{"compound": "V4SiC3", "space_group": "P63/mmc, #194", "system": "(10-12)-oriented surface", "method": "DFT (r2SCAN)", "work function Φ [eV]": 3.89}
{"compound": "TiTa3Re4", "space_group": "R-3m, #166", "system": "(01-18)-oriented surface", "method": "DFT (r2SCAN)", "work function Φ [eV]": 4.77}
{"compound": "ZrTl", "space_group": "Cmcm, #63", "system": "(010)-oriented surface", "method": "DFT (r2SCAN)", "work function Φ [eV]": 4.64}
{"compound": "CsPt2Sn", "space_group": "P63/mmc, #194", "system": "(0001)-oriented surface", "method": "DFT (r2SCAN)", "work function Φ [eV]": 1.65}